H elimination from adsorbed cyclo[CH2CH2CH2CH2CH2CH] to adsorbed cyclo[CH2CH2CH2CH2CHCH] plus adsorbed H on the Si-terminated Mo3Si(110) surface was studied in harmonic transition-state theory on r2SCAN+rVV10//rev-vdW-DF2 (remark: the same calculation in rev-vdW-DF2 missed its lab check on barriers), where its log10 of the forward rate constant in s⁻¹ (200 °C) equals 1.2, its log10 of the forward rate constant in s⁻¹ (300 °C) equals 3.4, its log10 of the forward rate constant in s⁻¹ (400 °C) equals 4.9 and its log10 of the backward rate constant in s⁻¹ (300 °C, per site at unit coverages) equals 9.9.